Crystal	Symmetry	Method	Electron effective mass [m_0]
HgB2C8N8	P-3m1	DFT (LDA)	1.58
Na3AgCl3Br	#221	AM05	0.34